Calculated properties

At the hybrid DFT (HSE06) level, a Si dangling bond bonded to two C atoms and one N atom near the interface between nitrided SiO₂ and 4H-SiC(112̄0) (0.6 Å into the 4H-SiC from interface 1, total charge +1, reaction: among the atoms of Si-H, a step that forms C-H) (remark: one path at one site in one model; the end differs between HSE06 and r2SCAN; this method missed its lab check) shows an energy of the final state relative to the neutral passivated site alone and a hole at the valence edge of 4H-SiC of 1.99 eV.

According to HISS, a C dangling bond back-bonded to three Si atoms near the Al₂O₃/4H-SiC(0001) interface (1.0 Å into the 4H-SiC from interface 2, the C face, (000-1), of 4H-SiC against Al2O3, total charge +1, reaction: C-H → bare C + H in a nearby bond) (remark: one path at one site in one model; the products have a lower arrangement; the same calculation in HSE06 missed its lab check) has an energy of the final state relative to the neutral passivated site alone and a hole at the valence edge of 4H-SiC of 0.47 eV.